## α-quartz SiO2(0001) with 9.7 geminal silanols per nm², reaction O-H* + InMe3 → O-InMe2* + CH4 (first ligand exchange), in-plane supercell area 1.44 nm²
r2SCAN+rVV10 results
remark: not checked against measurements
pre-reaction adsorption energy, negative when bound: -0.79 eV
reaction energy from separated reactants to separated products: -2.08 eV
reaction energy excluding product desorption (separated reactants to adsorbed products): -2.25 eV
E_des of the gaseous product: 0.16 eV

## H/Ge(110) at a coverage of one H on every top-layer Ge atom, etch step (*Ge)(*GeH)2Ge• + CHF3(g) → (*Ge)(*GeH)2GeF + CHF2(g) (the dangling bond taking F from CHF3), A_cell = 1.36 nm²
HSE06-D3(BJ)//r2SCAN+rVV10 results
remark: not checked against measurements
initial-state adsorption energy Ead (negative for binding): -0.17 eV
reaction energy from separated reactants to separated products: 0.67 eV
final-state energy relative to the separated reactants (products still adsorbed): 0.54 eV
desorption energy of the gas-phase product: 0.13 eV